Calculations on InAl₄Sb₅ in Imm2 with r2SCAN+rVV10 shifted to the HSE06 gap yield a long-wavelength refractive index of 3.22, a high-frequency relative permittivity of 10.3, a RI at 589 nm of 3.89, a long-wavelength birefringence of 0.017, a Δn(589 nm) of 0.029 and a direct absorption edge (α = 1 μm⁻¹) of 2.01 eV. Calculations on C₁₃H₁₄O₇ in C2/c with r2SCAN+rVV10 shifted to the HSE06 gap yield a long-wavelength refractive index of 1.85, a high-frequency relative permittivity of 3.44, a RI at 589 nm of 1.96, a long-wavelength birefringence of 0.580, a Δn(589 nm) of 0.750 and an Abbe's number of 9.0. Calculations on PdRuCl6 in C2/m with r2SCAN+rVV10 shifted to the HSE06 gap yield a long-wavelength refractive index of 2.36, a high-frequency relative permittivity of 5.55, a RI at 589 nm of 2.71, a long-wavelength birefringence of 0.343, a Δn(589 nm) of 0.478 and a direct absorption edge (α = 1 μm⁻¹) of 1.99 eV. Calculations on RbAgS in P6₃/mmc with r2SCAN+rVV10 shifted to the HSE06 gap yield a long-wavelength refractive index of 2.29, a high-frequency relative permittivity of 5.22, a RI at 589 nm of 2.38, a long-wavelength birefringence of 0.421, a Δn(589 nm) of 0.458 and a direct absorption edge (α = 1 μm⁻¹) of 1.44 eV.